- hexagonal La2O3 in P-3m1, +0.75% uniaxial strain along [1-100]: DFT (LDA) E_strained − E_unstrained 0.284 meV per atom, axial stress under uniaxial loading (tensile positive) 0.770 GPa
- ordered MoSSe₀.₇₅Te₀.₂₅ in P3m1, trigonal, +2.25% (0001) biaxial strain: PBE+D3(BJ) E_strained − E_unstrained 13.01 meV per atom, average in-plane stress (tensile positive) 4.906 GPa
- Cu2InGaO4 in P-3m1, +2.4% biaxial strain in the (10-10) plane, other dimensions held: HSE03 (remark: doubtful: it includes the strain energy of another functional's geometry) E_strained − E_unstrained 30.87 meV per atom
- rubidium sodium sulfide (RbNa₅S₆) in Amm2, orthorhombic, +3% (010) biaxial strain: PET-OMat-S+D3(BJ) (machine-learned potential) E_strained − E_unstrained 5.592 meV per atom, average in-plane stress (tensile positive) 1.165 GPa
- ordered Ge₀.₇₅Si₀.₂₅O₂ in C2, monoclinic, uniaxially strained by +2% along [100]: DFT-PBE E_strained − E_unstrained 0.748 meV per atom, axial stress under uniaxial loading (tensile positive) 0.819 GPa
- MoRu₉ intermetallic in P-6m2, hexagonal, -1.5% (0001) biaxial strain: DFT-PBEsol (remark: doubtful) E_strained − E_unstrained 14.17 meV per atom
- LiAuSn₂ intermetallic in P-3m1, trigonal, uniaxial [0001] strain of -1.5%, laterally clamped: DFT-PBEsol (remark: doubtful) E_strained − E_unstrained 1.134 meV per atom
- titanium vanadium cobalt silicide (TiVCo₂Si₂) in P2₁/m, monoclinic, -2% (001) biaxial strain: DFT (LDA) E_strained − E_unstrained 11.84 meV per atom, average in-plane stress (tensile positive) -7.984 GPa
- barium lead tin oxide (Ba₂PbSn₃O₉) in P4/mmm, tetragonal, shear strain of +1.2% between the [100] and [001] directions: PET-MAD-S 1.6 (machine-learned potential) E_strained − E_unstrained 0.597 meV per atom, shear stress 1.129 GPa
- PbZrO3 in Amm2, -2.4% biaxial strain in the (001) plane: DFT-PBE E_strained − E_unstrained 14.09 meV per atom, average in-plane stress (tensile positive) -6.324 GPa
- ordered Hf₀.₅Ti₀.₅Cl₄ in P2, monoclinic, uniaxially strained by -1.5% along [001]: optB88-vdW E_strained − E_unstrained 0.339 meV per atom, axial stress under uniaxial loading (tensile positive) -0.292 GPa
- ordered Zr₀.₅Ti₀.₅O₂ in I-4m2, tetragonal, uniaxially strained by -2.4% along [110]: DFT-PBEsol E_strained − E_unstrained 3.118 meV per atom, axial stress under uniaxial loading (tensile positive) -3.158 GPa
- Ti₄Al₂CN in P-3m1, trigonal, -3.6% (10-10) biaxial strain, out-of-plane dimension fixed: PET-OMAD-S (machine-learned potential) E_strained − E_unstrained 39.17 meV per atom, average in-plane stress (tensile positive) -14.42 GPa
- ordered In₀.₅Ga₀.₅N in P3m1, trigonal, +2.4% (0001) biaxial strain: MACE-MPA-0 (machine-learned potential) E_strained − E_unstrained 11.43 meV per atom, average in-plane stress (tensile positive) 5.324 GPa
- orthorhombic lanthanum indate in Pnma, orthorhombic, +2% (001) biaxial strain: PET-MAD-S 1.6 (machine-learned potential) E_strained − E_unstrained 7.367 meV per atom, average in-plane stress (tensile positive) 4.117 GPa
- titanium dioxide-II, uniaxially strained by -0.5% along [001]: rigid-ion Morse (force field) E_strained − E_unstrained 0.267 meV per atom, axial stress under uniaxial loading (tensile positive) -1.629 GPa